Q: What does r2SCAN+rVV10 with HSE06 band edges give for Im-3m Na(110) on R-3c FeBO3(10-14) (remark: this method failed a lab check: a barrier's change between two metals on one substrate)?
A: The n-SBH is 1.03 eV and the p-SBH is 2.70 eV.